DFT results

formula  space group  functional  result
Li6Ba6BeB47  P4mm, no. 99  r2SCAN  formation enthalpy -0.38 eV per atom
LiNi4O8  F-43m, no. 216  r2SCAN  average volume per atom 9.6 Å³/atom